| compound | symmetry | system | method | angle of the motion from the c axis (for the defect's P) [degrees] |
|---|---|---|---|---|
| 4H-SiC | P63mc | Cl on C's site next to P on C's site, 4H polytype, charge 0, Cs symmetry, local vibrational mode: the highest of 3, mainly a stretch of Si-P, in a phonon gap | r2SCAN | 64 |